Computed values

r2SCAN predicts that hexagonal LiMg2Zn3 in P63/mmc, #194 has a V/N of 16 A^3/atom. r²SCAN+rVV10 gives monoclinic BiSb2AsO6 in P21, #4 a total magnetic moment per atom of 0.0 μB per atom. the Bethe-Salpeter equation for an X-ray absorption spectrum (on r²SCAN's bands) gives tetragonal LiOH in P4/nmm, #129 a BSE absorption cross-section at the first Li K-edge peak of 3.180 Mb. r²SCAN+rVV10 gives tetragonal Na2MgHgP in P4/nmm, #129 a ΔEf of -0.5 eV/atom. r²SCAN+rVV10 predicts that hexagonal ZrCuBi in P63/mmc, #194 has a ΔEf of -0.1 eV/atom. r2SCAN gives NaPdP in P213 a total magnetic moment per atom of 0.0 μB per atom. r2SCAN predicts that orthorhombic AgNbO3 in Ima2, #46 has a conduction-band density of states effective mass of 0.81 m₀, a m*e along the lightest axis of 0.56 m₀, a maximum directional electron effective mass of 1.07 m₀, an interband spacing to the next-higher band at the electron band edge of 0.37 eV, a m*_DOS,h of 11.38 m₀ and a smallest principal effective mass of holes of 3.78 m₀. r2SCAN gives monoclinic PbGe2O5 in C2/c, #15 a V/N of 12 A^3/atom.